First-principles data

## α-cristobalite SiO2(101) with 4.9 single silanols per nm², recoil ejection of Si(OH) from the surface, kick along the outward normal to the group Si(OH) as a whole, which has 3 Si-O bonds to the surface and whose Si lies 1.59 Å below the highest atom, 1.63 nm² cell at 0 K, one trajectory after a recoil of 25.19 eV
r²SCAN molecular dynamics results
kinetic energy of Si(OH) along the surface normal at t = 58.25 fs: 3.37 eV
kinetic energy of Si(OH) along the surface normal at t = 71.58 fs: 2.85 eV
kinetic energy of Si(OH) along the surface normal at t = 86.33 fs: 2.47 eV